Crystal; Case; Theory; Remark; Stable defect charge at EF − EV = 0, with EV that of Si0.75Ge0.25 [e]; q(EF = E_CBM), Si0.75Ge0.25 [e]
Si dangling bond back-bonded to three O atoms near the interface of SiO2 on Si0.75Ge0.25(110) strained to Si; 4.3 Å deep in a-SiO2, measured from interface 2; HSE06; "one site in one model; shallow levels aren't counted"; 1; 0.00